Simulation summary

With r²SCANh, we obtain for SnTaO₃ (space group C2) (remark: doubtful) a theoretical lowest direct bandgap of 0.446 eV.